DFT results

Fddd RuAl2(001) on F-43m CdTe(111)B, fit 2; r2SCAN+rVV10 with HSE06 band edges; VBO (RuAl2 − CdTe): 1.21 eV; CBO (RuAl2 − CdTe): 0.514 eV
Fm-3m CsF(110) on I-42d CuGaSe2(101); r2SCAN+rVV10 with HSE06 band edges; VBO (CsF − CuGaSe2): -2.85 eV; CBO (CsF − CuGaSe2): 3.13 eV
GaAs (111)A/rhombohedral InSe (0001) heterostructure, lattice match 2; r2SCAN+rVV10 with HSE06 band edges; VBO (GaAs − InSe): 1.30 eV; CBO (GaAs − InSe): 1.49 eV
BaSnO3 (110)/Ge (110) heterostructure, lattice match 2; r2SCAN+rVV10 with HSE06 band edges; VBO (BaSnO3 − Ge): -3.08 eV; CBO (BaSnO3 − Ge): -1.17 eV